Computed values

We ran HSE06 hybrid DFT on the ordered Mg0.2Hg0.8Se0.2Te0.8(100) surface (Imm2) (film thickness 9.1 Å) and found that its ionisation energy is 5.48 eV.

When the (010) surface of RbK4F5 (C2/m) (7.6 Å film) is calculated with HISS, the ionisation energy is 7.78 eV.

We ran N12-SX on the (100) surface of CsAgCdTe2 (I-4m2) (9.1 Å film) and found that its ionisation energy is 4.45 eV.

When the CuPt-ordered In0.5Ga0.5Sb(11-20) surface (film thickness 8.9 Å) is calculated with DFT (PBEsol), the ionisation energy is 4.60 eV.

When the Cs2KNiF6(110) surface (Fm-3m) (film thickness 6.3 Å) is calculated with HSE06 hybrid DFT, the ionisation energy is 7.11 eV.

We ran HISS on the barytocalcite Ba0.5Ca0.5CO3(010) surface (film thickness 5.2 Å) and found that its ionisation energy is 7.94 eV.

We ran DFT (PBEsol) on a nanosheet of MoReS4 and found that its ionisation energy is 4.67 eV.

We ran PBEsol+D3(BJ) on the (010) surface of SrBiO2Br (P21/m) (8.5 Å film) and found that its ionisation energy is 5.75 eV.